DFT results

CsInCuSe₂ (Cmme, no. 67) by HSE06 -> calculated band-gap energy 0.0 eV